DD-PBE0 run on Cu substituting for Si at the Σ19 (331)[1-10] symmetric tilt grain boundary in diamond-cubic Si, charge 0, one solute atom per 0.97 nm² (remark: not checked against measurements; its electronic state is unsure) finished: segregation energy at the most stable site, relative to a substitutional site in bulk Si (negative = favorable segregation) = -0.47 eV